Compound, Space group, Case, Functional, Remark, Result
wurtzite aluminum nitride, "P6_3mc, No. 186", C_N–Sc_Al center, r2SCAN, -, "lowest obtained energy ΔE_min at 3.08 Å defect spacing and charge -1, measured from the closest-pair configuration -0.52 eV; lowest obtained energy ΔE_min at 3.64 Å defect spacing and charge -1, measured from the closest-pair configuration -0.15 eV; lowest obtained energy ΔE_min at 4.37 Å defect spacing and charge -1, measured from the closest-pair configuration -0.04 eV"
monoclinic hafnium oxide, "P2_1/c, No. 14", C_O–Y_Hf center, r2SCAN, -, "lowest obtained energy ΔE_min at 3.84 Å defect spacing and charge -3, measured from the closest-pair configuration -0.57 eV; lowest obtained energy ΔE_min at 4.02 Å defect spacing and charge -3, measured from the closest-pair configuration -0.51 eV; lowest obtained energy ΔE_min at 4.24 Å defect spacing and charge -3, measured from the closest-pair configuration -0.50 eV; lowest obtained energy ΔE_min at 4.36 Å defect spacing and charge -3, measured from the closest-pair configuration -0.54 eV; lowest obtained energy ΔE_min at 4.45 Å defect spacing and charge -3, measured from the closest-pair configuration -0.49 eV; lowest obtained energy ΔE_min at 4.49 Å defect spacing and charge -3, measured from the closest-pair configuration -0.35 eV"
wurtzite GaN, P63mc, Ca on Ga's site next to Ge on Ga's site, r2SCAN, -, "lowest obtained energy ΔE_min at 4.5 Å defect spacing and charge 0, measured from the closest-pair configuration 0.22 eV"
monoclinic zirconia, -, C_O–N_O center, r2SCAN, a level of C_O–N_O may be missing, "lowest obtained energy ΔE_min at 3.66 Å defect spacing and charge -3, measured from the closest-pair configuration -0.04 eV; lowest obtained energy ΔE_min at 3.88 Å defect spacing and charge -3, measured from the closest-pair configuration -0.08 eV"
4H-silicon carbide, "P6_3mc, No. 186", Cl_C–N_C center, r2SCAN, Cl_C–N_C(+4) may not be converged, "lowest obtained energy ΔE_min at 4.35 Å defect spacing and charge +4, measured from the closest-pair configuration -0.33 eV; lowest obtained energy ΔE_min at 4.36 Å defect spacing and charge +4, measured from the closest-pair configuration -0.36 eV"
zinc-blende GaAs, F-43m, N on As's site next to Si on Ga's site, r2SCAN, -, "lowest obtained energy ΔE_min at 4.7 Å defect spacing and charge +1, measured from the closest-pair configuration -0.15 eV"